Calculated properties

Q: What does PBEsol on r2SCAN+rVV10 geometries give for an antipolar Pbca ZrO2 (001) slab in vacuum (6 cation layers) (indexed on a 10.1 × 5.3 × 5.1 Å cell, clean surfaces, 1 Ti substituting for Zr per 53 Å² cell, dopants in the central layers) (remark: not checked against measurements)?
A: The E_sol (from rutile TiO2, releasing m-ZrO2) is 0.453 eV per Ti and the doping-induced change in vacuum-level offset (absolute value) is 0.03 eV.